Simulation summary

Q: What does r²SCAN give for magnesium-site silver (Ag_Mg) in rock-salt MgO (charge -1, atom: O with 5 Mg at 1.95 to 2.10 Å and 1 Ag at 2.31 Å, 2.3 Å from the defect)?
A: The ground-state partial charge on oxygen from Bader analysis is -1.60 e and the change in O Bader charge relative to the perfect crystal is 0.07 e.

Task: estimate the ωB97M-V//ωB97X-D3(BJ) result for gaseous Mn(OH)(acac)⁻ (anion of: (acetylacetonato)(hydroxo)manganese) (remark: spin-contaminated).
Answer: spin multiplicity of the lowest electronic state 5

Task: estimate the PBEsol ΔSCF on r²SCAN+rVV10 geometries result for a surface O atom (bonded to Zn and Ga, and to Sn of the adsorbate; 0.5 Å below the adsorbate-free surface's top heavy atom) beside the adsorbed product of the step O-Sn(iPr)(NMe2)2* + H2O → O-Sn(iPr)(NMe2)(OH)* + HNMe2 (earlier: Sn(iPr)(NMe2)3 binds at O-H and loses NMe2 as HNMe2) on amorphous InGaZnO4 surface with OH at an areal density of 6.9 nm⁻² (coverage = 0.86/nm2) (remark: its lab check passed, but had no case like this; one small patch, and a learned potential made the glass; the surface is metastable, as it has a lower form; the product may have lower forms).
Answer: E_B(O 1s) (adsorbate-free surface E_vac = 0, calibrated to one experimental line) 534.88 eV and O 1s BE shift from the substrate signal 0.23 eV

Task: estimate the r²SCAN result for an O atom (bonded to 4 Zn; 3.52 Å from the defect) at an O vacancy with one H 2.9 Å away (charge -1; as H on metal; the missing O was bonded to 4 Zn; the metals nearest to the vacant site are Zn at 1.1 Å, Zn at 1.6 Å, Zn at 2.2 Å, Zn at 3.2 Å and Zn at 3.3 Å) in amorphous oxide with a metal composition of In:Ga:Zn = 1:1:4 (remark: such values missed their lab check; a learned potential made the glass; metals trap two of the electrons, and in HSE06 such forms are almost never as stable as charge +1; includes a lasting rearrangement of the glass).
Answer: ¹⁷O C_Q 3.91 MHz and asymmetry parameter η of the electric field gradient tensor 0.65

Task: estimate the r²SCAN molecular dynamics result for the recoil ejection of Ir from the surface of bare Ir(111) (kick 25° from the outward normal at a random open azimuth to the Ir atom, which has 9 Ir-Ir bonds to the surface and is outermost, 0.76 nm² cell at 0 K, one trajectory after a recoil of 12.25 eV).
Answer: kinetic energy of Ir along the surface normal at t = 18.33 fs 9.09 eV, kinetic energy of Ir along the surface normal at t = 34.98 fs 8.18 eV, kinetic energy of Ir along the surface normal at t = 52.63 fs 7.09 eV, kinetic energy of Ir along the surface normal at t = 71.57 fs 5.59 eV, kinetic energy of Ir along the surface normal at t = 95.93 fs 3.81 eV and kinetic energy of Ir along the surface normal at t = 123.13 fs 2.37 eV

Q: What does rev-vdW-DF2 with HSE06 band edges give for a lithium interstitial defect (Li_i) in YAG (Y3Al5O12) (#230) (chemical potentials referenced to the elemental phases) (remark: a lower state may be missing; not checked against measurements)?
A: The defect formation energy at mid-gap is 0.04 eV and the equilibrium charge state for a mid-gap Fermi level is 1 e.

Q: What does rev-vdW-DF2 on r²SCAN+rVV10 geometries give for one Ar atom in amorphous GeSe (at one cell's lowest site, centred 2.19 Å from the nearest atom of the undisturbed glass, closest contact Ar to Se 3.14 Å) (remark: not checked against measurements; a learned potential made the glass; bonds of the glass change)?
A: The gas insertion energy E_ins (w.r.t. the free gas, negative for binding) is 0.50 eV.

Task: estimate the r²SCAN result for Cu substituting for Ni at the Σ5 (210)[001] symmetric tilt grain boundary in CsCl-type NiAl (substituting on the most compressed Ni site, one solute atom per 0.73 nm²) (remark: not checked against measurements).
Answer: segregation energy E_seg (zero: solute substituting in bulk NiAl, negative: bound) -0.25 eV

Task: estimate the r²SCAN+rVV10 result for a surface W atom (bonded to 10 W, and to C of the adsorbate; level with the adsorbate-free surface's top heavy atom; one of 2 alike) beside the adsorbed product of the step CoCp2 → Co(C5H5)* + C5H5* on bare W(110) (coverage 0.88 per nm²) (remark: the product may have lower forms).
Answer: smallest bonded W–W distance 2.64 Å, maximum bond distance r_max(W–W) 3.22 Å and W(surface)-C(adsorbate) bond distance 2.38 Å

Q: What does r²SCAN give for C bound to the O vacancy in RuO2 (#136) (C in 3-fold Ru coordination) (remark: run without spin, though r2SCAN would give the crystal moments)?
A: The smallest ħω of the three localized C modes in a rigid host lattice is 43 meV, the C vibrational energy ħω (middle of three modes, frozen host lattice) is 52 meV and the highest vibrational mode energy ħω of C (host atoms fixed) is 108 meV.

Task: estimate the HSE06 on r²SCAN geometries result for an O atom (bonded to 2 In and 1 Ga at 1.83 to 2.33 Å) in amorphous oxide with a metal composition of In:Ga:Zn = 2:3:1 (sample 4, generated by quenching, no defect introduced) (remark: such values missed their lab check; a learned potential made the glass).
Answer: ¹⁷O C_Q 4.67 MHz

Q: What does transition-state theory on r²SCAN+rVV10 give for the etch step (*N)3SiF + HF(g) → (*N)2SiF2 + *NH (HF breaking the Si-N back bond) on amorphous Si3N4 functionalized with NH2 (4.3/nm²) and NH (4.3/nm²) (Si site with initial bond lengths Si-F 1.61 Å and Si-N 1.74, 1.74, 1.75 Å, breaking the 1.75 Å bond, 1.16 nm² cell) (remark: this method missed its lab check on barriers; a proton is already shared or passed in the adsorbed state; its edge-sharing tetrahedra may be unusually reactive; one patch of a glass that a learned potential made; one site of one small amorphous model; the surface is metastable, as it has a lower form)?
A: The log10 of the elementary-step rate constant in s⁻¹ from the adsorbed state at T = 25 °C is -20.6, the log10 of the elementary-step rate constant in s⁻¹ from the adsorbed state at T = 250 °C is -6.2 and the log10 of the elementary-step rate constant in s⁻¹ from the adsorbed state at T = 600 °C is 1.5.

Task: estimate the r²SCAN ΔSCF on r²SCAN+rVV10 geometries result for an O atom (in C6H17HfN2O; bonded to H and Hf, and to Zr of the surface) of the adsorbed product of the step O-Hf(NEtMe)3* + H2O → O-Hf(NEtMe)2(OH)* + HNEtMe (earlier: Hf(NEtMe)4 binds at O-H and loses NEtMe as HNEtMe) on hydroxylated (001) surface of monoclinic ZrO2 with 7.5 bridging OH groups per nm² (coverage = 0.93/nm2) (remark: not checked against measurements; the product may have lower forms).
Answer: shift in O 1s core ionisation energy relative to oxygen attached to 2 H in H2O gas -3.18 eV, O 1s CLS in the initial-state approximation, relative to O bonded to 2 H in an isolated H2O molecule 0.13 eV and final-state contribution to the O 1s core-level shift relative to O bonded to 2 H in gas-phase H2O -3.31 eV

Q: What does harmonic transition-state theory on r²SCAN+rVV10//rev-vdW-DF2 give for the cleavage of CHCHCHCHC* into CCHCHCHC* and H* on the Al/Cu-terminated (101) surface of θ-phase CuAl2 (remark: the same calculation in rev-vdW-DF2 missed its lab check on barriers; the surface itself rearranges)?
A: The log10 k_f(200 °C) in s⁻¹ is 0.5, the log10 k_f(300 °C) in s⁻¹ is 2.7, the log10 k_f(400 °C) in s⁻¹ is 4.3 and the log10 of the reverse rate coefficient in s⁻¹ per surface site at 300 °C, for unit coverages of the reacting species is 3.6.

Task: estimate the harmonic transition-state theory on rev-vdW-DF2 result for O2* splitting into 2 O* on Rh(211) precovered with 1.7 MeCp per nm² (A = 1.78 nm²) (remark: this method missed its lab check on clean surfaces' barriers; the layer rearranges into a lower form than its reference; it may split as it lands; the layer has a lower arrangement that the search missed; counts from the reactant's rearranged layer; the top may be too high, as its layer is in a higher form than the reactant's).
Answer: log10 k_f(200 °C) in s⁻¹ 11.2, log10 k_f(300 °C) in s⁻¹ 11.5 and log10 k_f(400 °C) in s⁻¹ 11.8

Task: estimate the r²SCAN result for an O atom (bonded to 3 In and 1 Ga; 3.78 Å from the defect) at an O vacancy holding one H (charge +1; as H on metal; the missing O was bonded to 2 In and 1 Ga; nearest metals Ga at 1.9 Å, In at 2.3 Å, In at 2.6 Å, In at 3.2 Å and In at 3.4 Å) in amorphous In-Ga oxide (In:Ga = 2:1) (remark: such values missed their lab check; a learned potential made the glass).
Answer: ¹⁷O C_Q -3.47 MHz and asymmetry parameter η of the electric field gradient tensor 0.86

Q: What does transition-state theory on RPBE//r²SCAN+rVV10 give for the ligand transfer F* + SiBr(CH3)3 → Br* + SiF(CH3)3, which hands Br to a top Si atom (originally bonded to 3 O and 1 F) on α-cristobalite SiO2(101) with an F coverage of 4.9 nm⁻² (cell area 1.63 nm²) (remark: r2SCAN+rVV10 missed its lab check on barriers)?
A: The base-10 logarithm of the forward rate per unoccupied site in s⁻¹, from the gas at 1 Torr, 150 °C is -28.2, the base-10 logarithm of the forward rate per unoccupied site in s⁻¹, from the gas at 1 Torr, 250 °C is -22.7 and the base-10 logarithm of the forward rate per unoccupied site in s⁻¹, from the gas at 1 Torr, 350 °C is -18.9.

Task: estimate the PBEsol on r²SCAN geometries result for rhodium interstitial migration in Nb (#229) (remark: not checked against measurements; activation energies built on it missed their lab check).
Answer: migration barrier in all three dimensions 0.12 eV

Task: estimate the GGA-PBEsol result for a single Ta adatom at an A step (with a square microfacet) of Ti(0001) (remark: the same calculation in r2SCAN+rVV10 missed its lab check on barriers; the adatom is metastable, as it's lower once it enters or rearranges the surface; it may sink or react before it hops; a lower route may have been missed; the program warned about an electronic state).
Answer: step-descent barrier by hopping, from the upper step edge 1.869 eV

Task: estimate the ωB97M-V/SMD//B3LYP-D4 result for the wet-etch scission of the Si-Si bond of the boron-doped silicon model cluster SiF3-SiH2BH3⁻ by OH⁻ (plus 3 explicit H2O, etchant conc. 1 M, proceeding associatively) (remark: this method missed its lab check; continuum solvation is poor at so high a charge).
Answer: electronic energy of the reactant complex relative to the isolated reactants -23.8 kJ mol⁻¹, ΔE_elec of the intermediate (adduct) vs. separated reactants -110.6 kJ mol⁻¹, electronic energy of transition state 2 with respect to the isolated reactants, Si-Si cleavage and H transfer 31.1 kJ mol⁻¹ and electronic energy ΔE of the product complex referenced to the free reactants -227.2 kJ mol⁻¹

Q: What does rev-vdW-DF2 give for Mo(CH2CHCH2)4 adsorbed on Mo(110) precovered with 11.4 H per nm² (1.75 nm² cell) (remark: this method missed its lab check on clean surfaces)?
A: The adsorption energy E_ads (negative = bound) is -1.55 eV and the change in adsorbate binding energy from the clean surface (positive = weakened, negative = strengthened) is 0.87 eV.

Q: What does CCSD(T)//ωB97X-D3(BJ) give for the gas-phase dissociative electron attachment e⁻ + SnH2(NMe2)2 → SnH(NMe2)2 + H⁻ (remark: not checked against measurements)?
A: The thermodynamic threshold (T = 0 K) is 2.27 eV.

Q: What does r²SCAN-D4//ωB97X-D3(BJ) give for the gas-phase dissociative electron attachment e⁻ + SnCl3(hfac) → SnCl2(hfac)⁻ + Cl (hfac: hexafluoroacetylacetonato) (remark: not checked against measurements)?
A: The thermodynamic threshold (T = 0 K) is -0.77 eV.

Q: What does PBE0-D3(BJ)/SMD//B3LYP-D4 give for the Zr–O bond-breaking reaction with two HF in aqueous etching of ZrO2, modeled by the Zr(OH)3-OZr(OH)3 cluster (3 additional explicit water molecules, 1 M preassociated etchant, incoming ligand binds to the metal first) (remark: this method missed its lab check; the vibrations don't confirm a saddle; includes the metal's uptake of water; the metal may hold too few waters; forms with a further bridge, which can be much lower, were left out)?
A: The Gibbs energy ΔG of transition state 2 (transfer of hydrogen) relative to the infinitely separated reactants at 25 °C is -80.4 kJ mol⁻¹.

Task: estimate the r²SCAN+rVV10 on rev-vdW-DF2 geometries result for an ordered monolayer of the amine C18H39N (R-NH2 → RNH2*, R = octadecyl) on pristine Cu(110) (molecular coverage 5.58 nm⁻², 1 per periodic cell) (remark: not checked against measurements; a thicker slab binds a little more weakly).
Answer: per-molecule reaction energy ΔE_r (from the uncoated surface and gaseous reactant, ΔE_r < 0 favorable) -2.28 eV

Q: What does HSE give for the magnesium-niobium pair (Mg_Hf–Nb_Hf) in monoclinic HfO2 (charge -2, spin 1/2, about C1 symmetry, nucleus: O with 3 Hf at 2.15 to 2.25 Å and 1 Nb at 2.18 Å, 2.18 Å from the atom with the most spin)?
A: The principal component of A(¹⁷O) with the smallest absolute value is 5.14 MHz, the oxygen-17 hyperfine interaction tensor eigenvalue with the middle absolute value is -5.92 MHz, the ¹⁷O A-tensor eigenvalue of largest magnitude is 6.12 MHz and the core contribution to the ¹⁷O Fermi contact term is 1.65 MHz.

Q: What does r²SCAN-D4/SMD//B3LYP-D4 give for the conversion of CH3C(O)OOH and GeF(OH)(GeH3)2 to CH3COOH and GeF(OH)(GeH3)(OGeH3) in an aqueous medium (un-ionized molecules at 1 M in pure water, without explicit solvation) (remark: checked against only a few measurements)?
A: The free energy of reaction ΔG_r (T = 25 °C) is -363.9 kJ mol⁻¹.

Q: What does r²SCAN+rVV10 give for the reaction H2(g) + CH3* → H* + CH4(g) (exchange with a surface group; the molecule's H atom bonds to the surface group's C atom, and the rest of the molecule stays on the surface) at a surface In atom at the trench's edge on otherwise clean InAs(001)-β2(2×4) (a neighbouring As bears H, 2.96 nm² cell)?
A: The R(H-C) in the transition-state geometry, new bond is 1.45 Å, the d(H–H) at the TS (bond cleaved) is 1.01 Å, the TS bond length of the In–C bond that is cleaved is 2.41 Å and the lower bound on the imaginary frequency of the transition state is 1194 cm⁻¹.

Q: What does PBEsol on r²SCAN geometries give for iridium diffusion by exchange with a vacancy in HfC (#225) (Hf-site substitutional–vacancy pair, vacancy also on the Hf site) (remark: the same calculation in r2SCAN missed its lab check)?
A: The diffusion activation energy at constant vacancy concentration is 4.19 eV.

Q: What does HSE06 on r²SCAN geometries give for an O atom (bonded to 2 In and 2 Zn; 2.97 Å from the defect) at an O vacancy holding two H (charge +2; as one H on metal and a hydroxyl; the missing O was bonded to 4 Zn; nearest metals Zn at 1.9 Å, Zn at 1.9 Å, Zn at 2.0 Å, Zn at 2.0 Å and Ga at 3.6 Å) in amorphous In-Ga-Zn oxide (In:Ga:Zn = 5:1:6) (remark: such values missed their lab check; a learned potential made the glass)?
A: The ¹⁷O C_Q is 3.10 MHz.

Q: What does HISS give for O interstitial in amorphous In-Ga-Zn-O (In:Ga:Zn = 3:2:1) (site hosting a peroxide (O–O) dimer at q = 0, O neighbours In at 2.28, 2.43, 2.49 Å and O neighbours In at 2.14, 2.20, 2.43 Å) (remark: a learned potential made the glass; not checked against measurements, and a related check on crystals missed; one site in one model)?
A: The (2-/0) defect level below the bottom of the conduction band is 1.89 eV and the (2-/0) defect level above the top of the valence band is 1.46 eV.

Q: What does ωB97M-V/C-PCM//B3LYP-D4 with no outer waters give for the aqueous equilibrium [Cd(C3H2O4)(H2O)6] + C3H2O4²⁻ ⇌ [Cd(C3H2O4)2(H2O)3]²⁻ + 3 H2O (ligand, in any protonation state: malonate) (remark: the same calculation in ωB97M-V/SMD missed its lab check)?
A: The log10 of the association constant at 25 °C is 14.1.